Simulation summary

crystal & symmetry & theory & result \\
\hline
LaRh2Al5 & Immm, orthorhombic & r2SCAN & DOS at EF 0.42 per eV per atom \\
Bi6TiO8(PO4)2 & C2 & r2SCAN & K 58.4 GPa \\
Rb3Li2GaMo4O16 & I-42d, tetragonal & r2SCAN & 4p orbital population per Rb atom (occupied states) 6.0; DOS-weighted average of E − E_VBM over occupied Rb 4p states -7.99 eV; 4s orbital population per Ga atom (occupied states) 0.4; DOS-weighted average of E − E_VBM over occupied Ga 4s states -5.99 eV; 4p orbital population per Ga atom (occupied states) 0.8; DOS-weighted average of E − E_VBM over occupied Ga 4p states -3.66 eV \\
Au4SnSb & C2/m, monoclinic & r2SCAN & ε2 at 3 eV excluding the intraband (Drude) term 8.6; ε2 at 5 eV excluding the intraband (Drude) term 4.9 \\